Ho3Pt2 (R-3), (2-1-16) surface | DFT (r2SCAN) | work function: 3.34 eV
HfSb2 (P4/nmm), (111) surface | r²SCAN+rVV10 | work function: 4.56 eV
Na5Mg10In4GaTe20(100) surface (I-4, tetragonal) | r²SCAN+rVV10 (remark: perhaps lowered by a distortion) | surface energy: 0.50 J/m2
monoclinic aluminum orthoniobate, interstitial He atom (He_i) | DFT (r2SCAN) | binding energy of one added He atom: -0.19 eV | volume that one added He atom takes up: 0.7 Å³ | change of the cell's net moment with one He atom added: 0.00 μB
Sr4Bi2O (I4/mmm) | r²SCAN+rVV10 | energy of formation: -1.42 eV/atom
ZnGeO3 (Pnma) | r²SCANh | calculated band gap: 3.86 eV
Al3AsP2 (Cc, monoclinic) | hybrid DFT (HSE06) | calculated least direct gap: 2.37 eV | calculated band gap with spin-orbit coupling: 2.11 eV
Li2Fe2Mo3O12 (Pbcn, orthorhombic) | r²SCAN+U | energy of a vacancy of O in a face: 4.41 eV